rVV10 gives Pb<sub>2</sub>NbTaO<sub>6</sub> in P4/mmm, no. 123 a density of states within about 0.2 eV of the Fermi level of 0.435 states/eV per atom.
WC gives LaY<sub>4</sub>In<sub>5</sub> in P4/mmm, no. 123 a density of states within about 0.2 eV of the Fermi level of 0.561 states/eV per atom.